Simulation summary

Task: estimate the r2SCAN ΔSCF result for a Ga atom (with a share of the trapped electrons; neighbours O at 1.87, 1.87 and 1.98 Å; nearest metal In at 2.60 Å; 1.51 Å from the defect) at an O vacancy holding one H (charge -1; as H on metal; the missing O was bonded to 2 In and 1 Ga; nearest metals Ga at 1.5 Å, In at 1.8 Å, In at 2.3 Å, Zn at 3.1 Å and Zn at 3.2 Å) in amorphous InGaZnO4 (cooled at 3 K/ps) (remark: not checked against measurements; a learned potential made the glass; it may ionize in a larger cell; metals trap two of the electrons, and in HSE06 such forms are almost never as stable as charge +1; without the cell's charged background, about 0.2 eV higher per unit of positive charge).
Answer: gallium 2p core-level binding energy minus its mean value in the film without defects -0.56 eV